Simulation summary

According to DFT-r2SCAN, a complex of a P substitutional on Si and a C substitutional on Si in beta-Si₃N₄ (charge +1) (remark: such values missed their lab check) has an initial-state N 1s binding-energy shift from the perfect crystal (one atom 3.3 Å from the defect's centre) of 0.81 eV, an initial-state Si 2p binding-energy shift from the perfect crystal (one atom 3.4 Å from the defect's centre) of 0.60 eV and an initial-state Si 2p binding-energy shift from the perfect crystal (mean over 2 atoms 4.2 Å from the defect's centre) of 0.63 eV.
At the DFT-r2SCAN level, a complex of a Ge substitutional on Ga and a F substitutional on N in wurtzite GaN (charge +1) (remark: such values missed their lab check) shows an initial-state N 1s binding-energy shift from the perfect crystal (mean over 2 atoms 2.8 Å from the defect's centre) of 0.49 eV, an initial-state N 1s binding-energy shift from the perfect crystal (one atom 2.9 Å from the defect's centre) of 0.41 eV, an initial-state N 1s binding-energy shift from the perfect crystal (one atom 3.1 Å from the defect's centre) of 0.63 eV, an initial-state N 1s binding-energy shift from the perfect crystal (mean over 4 atoms 3.2 Å from the defect's centre) of 0.61 eV, an initial-state N 1s binding-energy shift from the perfect crystal (mean over 2 atoms 3.5 Å from the defect's centre) of 0.44 eV and an initial-state N 1s binding-energy shift from the perfect crystal (mean over 2 atoms 3.7 Å from the defect's centre) of 0.34 eV.
At the DFT-r2SCAN level, F on O's site in Si2N2O [Cmc21] (charge +1) (remark: such values missed their lab check) shows an initial-state N 1s binding-energy shift from the perfect crystal (mean over 4 atoms 2.7 Å from the defect's centre) of 1.03 eV, an initial-state N 1s binding-energy shift from the perfect crystal (mean over 2 atoms 2.8 Å from the defect's centre) of 1.00 eV, an initial-state O 1s binding-energy shift from the perfect crystal (mean over 2 atoms 3.3 Å from the defect's centre) of 0.67 eV and an initial-state N 1s binding-energy shift from the perfect crystal (mean over 2 atoms 3.6 Å from the defect's centre) of 0.62 eV.
According to DFT-r2SCAN, a Cd substitutional on Al in w-AlN (charge -1) (remark: such values missed their lab check) has an initial-state N 1s binding-energy shift from the perfect crystal (mean over 3 atoms 2.2 Å from the defect's centre, the lower in value of 2 sorts there) of -1.01 eV, an initial-state N 1s binding-energy shift from the perfect crystal (one atom 2.2 Å from the defect's centre, the higher in value of 2 sorts there) of -0.79 eV and an initial-state N 1s binding-energy shift from the perfect crystal (one atom 3.1 Å from the defect's centre) of -0.35 eV.